- lead(II) oxide (PbO) in P4/nmm, no. 129: an optimally tuned hybrid (PBE-based, with a spin-orbit correction) calculated lowest direct band gap minus fundamental band gap from the optimally tuned hybrid 0.60 eV